DFT results

| formula | case | method | remark | result |
|---|---|---|---|---|
| SiO2(101) (α-cristobalite, 4.9 single silanols/nm²) | reaction O-SiH(NMe2)2* + glycol → O-SiH(NMe2)(OCH2CH2OH)* + HNMe2 (co-reactant's ligand exchange; following O-H* + SiH(NMe2)3 → O-SiH(NMe2)2* + HNMe2; the grafted Si is bonded to one O of the surface), 1.63 nm² cell | r2SCAN+rVV10 | - | length of the new Si-O bond in the product 1.68 Å; length of the new H-O bond in the product 0.97 Å |
| bare amorphous InGaZnO4 | reaction Si2Cl6 → SiCl3* + SiCl3* (dissociative adsorption; SiCl3 = trichlorosilyl), 1.16 nm² cell | r2SCAN+rVV10 | one patch of a glass that a learned potential made | length of the new Si-O bond in the product 1.63 Å; length of the new Si-In bond in the product 2.61 Å |